DFT results

r2SCAN meta-GGA predicts that the (100) surface of rutile-type zirconium(IV) oxide [P42/mnm] (12.3 Å thick layer) has an EA of 3.73 eV. Experiment gives ZrO2 (phase not stated) an electron affinity of 2.4 eV.
DFT (PBE) predicts that the (11-20) surface of CuPt-ordered GaAs0.5Sb0.5 [R3m] (4.2 Å thick layer) has an EA of 3.83 eV.